crystal; space group; system; method; remark; result
HfSiO4; I41/amd; B on Si's site next to N on O's site, in its lowest form at each charge; HSE06; "the pair may not be bound; the supercell may bias an open shell's anisotropy; not checked against measurements"; "CTL (-1/-2) referenced to the valence band edge, cell volume changed hydrostatically by -1.5% 3.591 eV; CTL (-1/-2) referenced to the valence band edge, cell volume changed hydrostatically by +1.5% 3.494 eV; CTL (-1/-2) referenced to the valence band edge, -2% in-plane biaxial strain on (001) 3.553 eV; CTL (-1/-2) referenced to the valence band edge, +2% in-plane biaxial strain on (001) 3.500 eV; Fermi level above EV at which the stable charge state changes between -1 and -2, for the lowest-energy defect orientation at -1% strain under uniaxial stress along [100] 3.569 eV; Fermi level above EV at which the stable charge state changes between -1 and -2, for the lowest-energy defect orientation at +1% strain under uniaxial stress along [100] 3.555 eV"
silicon carbide; P63mc; Al_Si at the C-core 90° Shockley partial in the basal plane, 4H polytype, Burgers vector 1/3⟨1-100⟩, line along ⟨11-20⟩, glide plane (0001), core structure: glide set, with the single-period reconstruction, one defect per 12.3 Å of line; r²SCAN; this method missed its lab check in Si; "binding energy to the dislocation (positive = attractive) at a Fermi level 0.51 eV above the VBM 0.48 eV; binding energy to the dislocation (positive = attractive) at a Fermi level 2.07 eV above the VBM 0.48 eV"
the reaction MoI4* → MoI3* + I* on Si-terminated Mo3Si(110) precovered with 7.4 CH3 per nm²; -; 1.35 nm² cell; r²SCAN+rVV10//rev-vdW-DF2; "the same calculation in rev-vdW-DF2 missed its lab check on clean surfaces' barriers; the layer has a lower arrangement that the search missed; the layer rearranges into a higher form than its reference, and a lower one may exist; only an estimate, as no saddle converged; it binds differently on the clean surface"; transition-state energy relative to that on the clean surface, both referenced to the gas phase 3.24 eV
a-InGaZnO4 obtained at a quenching rate of 3 K ps⁻¹; -; "O atom (of a hydroxyl; neighbours Ga at 1.84 Å (which has 4 O), In at 2.12 Å (5 O); H at 1.004 Å; 1.0 Å from the defect) at interstitial H (charge +1; as a hydroxyl; nearest metals Ga at 2.4 Å, In at 2.6 Å, Zn at 2.7 Å, Zn at 2.7 Å and Ga at 2.9 Å), broadening width 1 eV, energies corrected to reproduce the experimental peak in ZnO"; LAK with a full core hole on r²SCAN geometries; "not checked against measurements; a learned potential made the glass"; "oxygen K-edge photoabsorption cross section at peak 1 of 2 0.97 Mb; O K-edge XAS peak cross-section (peak 2 of 2) 1.24 Mb"
rutile TiO2; P42/mnm; Mg on Ti's site, net spin 0 μB at charge 0 and 1 μB at charge -1, in a metastable form at charge -1; DD-r²SCAN; "the same atoms are lower as another defect; one charge is never the lowest (negative U); depends on the cell's size"; "E(0/-) - E_VBM 3.03 eV; E_CBM - E(0/-) 0.44 eV"
reaction SiH3CH3* → CH3* + SiH3* on Si-terminated tetragonal MoSi2(112) precovered with 5.6 I per nm²; -; surface cell area 1.24 nm²; harmonic transition-state theory on r²SCAN+rVV10//rev-vdW-DF2; "the same calculation in rev-vdW-DF2 missed its lab check on clean surfaces' barriers; the barrier may be far too high, as the path may not begin at the reactant's lowest pose; the surface itself rearranges; the layer rearranges into a higher form than its reference, and a lower one may exist; the search may have missed a lower arrangement of the layer"; log10 of the reactive uptake coefficient at 300 °C, excluding site blocking by the layer -21.3
isolated Pt adatom on Zn(0001); -; -; transition-state theory on r²SCAN+rVV10; "this method missed its lab check on barriers; the adatom is metastable, as it's lower once it enters or rearranges the surface; the prefactor is assumed, and may be tenfold off"; "per-path rate constant for adatom exchange with a surface atom at 25 °C 5200 s⁻¹; per-path rate constant for adatom exchange with a surface atom at 100 °C 430000 s⁻¹; per-path rate constant for adatom exchange with a surface atom at 250 °C 7.3e+07 s⁻¹; per-path rate constant for adatom exchange with a surface atom at 400 °C 1.3e+09 s⁻¹"
bare rutile-type SnO2(110); -; "band of the antisymmetric Sn-O stretch of O bonded to Mo and three Sn (mixed with the Sn-O stretch of O bonded to Mo and Sn; the lower in wavenumber of 2 such; one mode per cell) at the reacting site after the step MoO2Cl2 → MoO2Cl* + Cl*, cell area 1.3 nm²"; r²SCAN+rVV10; "such values missed their lab check in r2SCAN+rVV10; the product may have lower forms"; harmonic vibrational frequency 530 cm⁻¹
amorphous Ga-Zn-O with Ga:Zn = 1:2; -; "O atom (bonded to 3 Ga; 2.64 Å from the defect) at an O vacancy holding one H (charge +1; as H on metal; the missing O was bonded to 1 Ga and 2 Zn; nearest metals Ga at 1.7 Å, Zn at 1.9 Å, Zn at 3.3 Å, Zn at 3.3 Å and Ga at 3.3 Å)"; r²SCAN; "such values missed their lab check; a learned potential made the glass"; "¹⁷O quadrupole coupling C_Q (eQV_zz/h) 5.95 MHz; quadrupolar asymmetry parameter ηQ 0.23"
a Ga vacancy near the interface of Si3N4 on the polar faces of Al0.25Ga0.75N; -; 3.2 Å into the Al0.25Ga0.75N from interface 1, the metal face, (0001), of Al0.25Ga0.75N against Si3N4, at a site bonded to 4 N; HSE06; one site in one model; "net magnetic moment (spin only) in charge state -3 0.00 μB; shortest N-N distance across the vacancy in charge state -3 3.47 Å"
beta-gallium oxide; C2/m; nearest-neighbor Ca_{Ga}–V_{Ga} pair, charge -1, spin 1/2, on the Ga site with 4 O at a mean 1.84 Å and the Ga site with 6 O at a mean 2.00 Å, about C1 symmetry, nucleus: Ga with 5 O at 1.87 to 2.05 Å, 3.85 Å from the atom with the most spin; r²SCAN on HSE06 geometries; -; "⁶⁹Ga nuclear quadrupole coupling eQV_zz/h 28.8 MHz; Voronoi spin population of the atom 0.001 electrons"
Ti2AlC; P63/mmc; V_Ti–He complex, He next to 3 Ti, one Al atom moved from its own site to a site of Ti, including the vacancy's formation, He taken from He gas, removed Ti referred to the pure element; r²SCAN; not checked against measurements; "heat of solution without zero-point correction 5.14 eV; solution energy E_sol including zero-point energy 5.20 eV"
Al_W with an adjacent Se vacancy in freestanding single-layer 2H-WSe2; -; -; rev-vdW-DF2; "a lower bound, as the guest's own compounds aren't counted; not checked against measurements"; "formation energy of the neutral defect under W-rich conditions, with μ_Al referenced to fcc Al 3.31 eV; formation energy of the neutral defect under Se-rich conditions, with μ_Al referenced to fcc Al 2.57 eV"
alpha-Al2O3; R-3c; Y on Al's site next to a vacancy of Al, charge 0, spin 1/2, about C1 symmetry, nucleus: Y with 7 O at 2.09 to 2.83 Å, part of the defect, 7.11 Å from the atom with the most spin; PBEsol on HSE06 geometries; "a lower, rearranged state exists; the isotropic part lacks core polarization"; "A_iso(⁸⁹Y) 0.10 MHz; anisotropic ⁸⁹Y hyperfine parameter b (A∥ = a + 2b) -0.11 MHz"
zinc-blende gallium arsenide; F-43m; W_{Ga}, charge -1, atom: W with 4 As at 2.42 to 2.43 Å, part of the defect; HSE06 ΔSCF on r²SCAN geometries; "such values missed their lab check, which had only other elements; one k-point can split like atoms by about 0.3 eV"; W 4f core-level shift with respect to the tungsten interstitial in the 0 charge state -0.31 eV
NH3 on the (0001) surface of ruthenium precovered with 9.8 CO species per nm²; -; surface cell area 1.02 nm²; RPBE//rev-vdW-DF2; the same calculation in rev-vdW-DF2 missed its lab check on clean surfaces; "ΔE_ads (negative for stable adsorption) -0.79 eV; adsorption energy difference from the bare surface (positive if weaker) -0.15 eV"
regular Zn atom (as a self-trapping site) near the interface of amorphous HfO2 on amorphous InGaZn4O7; -; within a-InGaZn4O7, 6.8 Å beyond interface 1, first shell of 4 O; TASK; "one site in one model; shallow levels aren't counted"; stable charge q between the valence and conduction band edges of a-InGaZn4O7 0.00 e
the reaction CF3C(O)2CHC(CF3)O* → hfac* + O* on Ir(100); -; hfac: hexafluoroacetylacetonate; RPBE//rev-vdW-DF2; -; forward barrier Ea,fwd, referenced to the adsorbed reactant 0.35 eV
cuprite cuprous oxide; -; nearest-neighbor Zn_{Cu}–V_{O} pair, q = -1; r²SCAN; -; "Bader partial charge q on one oxygen atom lying 4.0 Å from the defect center -1.11 e; mean Bader charge on 2 Cu atoms at 4.2 Å from the defect centre 0.53 e; Bader partial charge q on one oxygen atom lying 4.6 Å from the defect center -1.09 e"
hexagonal boron nitride; -; nearest-neighbor Mg_{B}–O_{N} pair, at the measured lattice, charge +1, spin 1/2, about Cs symmetry, nucleus: B with 3 N at 1.42 to 1.45 Å, 1.42 Å from the atom with the most spin, mean of 2 alike; r²SCAN on HSE06 geometries; in a test radical the isotropic part was over 25% off the all-electron value; "a_iso(¹¹B) -13.7 MHz; ¹¹B anisotropic hyperfine constant b (A∥ = a + 2b) 2.48 MHz"
polar orthorhombic (Pca21) ZrO2 with Al on 3.12% of the cation sites and H on 1.56% of the anion sites; -; stress-free, one quasi-random Zr31AlO63H cell, uniform polarization reversal with oxygen crossing the cation planes, through Pbcm; r²SCAN+rVV10; "this method missed its lab check; real films switch at far lower fields"; "theoretical intrinsic coercivity from the steepest slope of the polarization-reversal path, forward 13.6 MV/cm; intrinsic switching field from the maximum slope of the energy path, backward 12.0 MV/cm"
a Si vacancy near the interface of HfSiO4 on Si(001); -; 8.6 Å into the Si from interface 1, the upper (001) face of Si against HfSiO4, at a site bonded to 4 Si, Fermi level at the VBM of Si, against Si; HSE06; "one site in one model; not checked against measurements"; "defect formation energy E_f for q = +1 3.98 eV; defect formation energy E_f for q = 0 4.10 eV; defect formation energy E_f for q = -2 5.76 eV"
diamond(111), with one H on each top C atom, after replacing 9.1 H per nm² by Cl; -; 0.88 nm² surface cell; RPBE//r²SCAN+rVV10; r2SCAN+rVV10 missed its lab check on level shifts; shift of the vacuum level from the unmodified surface, relative to the potential deep in the slab 2.18 eV
the reactant complex of the gas-phase oxidative addition Cu(hfac) + N2H4 → Cu(hfac)(NH2)2; -; "singlet; hfac: hexafluoroacetylacetonate"; ωB97X-D3(BJ); -; "relative entropy at 298 K and 1 bar (vs. separated reactants) -155.4 J/(mol K); total Hirshfeld charge of the reactant 1 fragment -0.18 e"